Calculated properties

PBEsol (partly with r²SCAN force constants) + T-matrix and Boltzmann transport run on 4H-SiC (No. 186), Ir_C defect, polytype 4H, cubic (k) C site, charge state +1, N_def = 1E20 cm^-3, direction-averaged, carrier scattering of phonons omitted (remark: the same calculation in r2SCAN missed its lab check on dopants that give free carriers; the defect's scattering is probably a little low; from a small supercell, whose images affect the defect strongly) finished: κ_lat(200 K) = 158 W/m·K, κ_lat(400 K) = 106 W/m·K, κ_lat(600 K) = 80.5 W/m·K